DFT results

[HSE06 (relaxed in HSE06)] amorphous InGaZnO4 (quenching rate = 3 K/ps) with one O atom replaced by N, on a threefold-coordinated O site with Ga (1.84, 1.86 Å) and In (2.20 Å) neighbors in the pristine host (remark: a learned potential made the glass; not checked against measurements, and a related check on crystals missed; the RPA puts such levels lower in energy; one site in one model; includes a lasting rearrangement of the glass): transition level ε(−/+) measured down from the CBM = 1.27 eV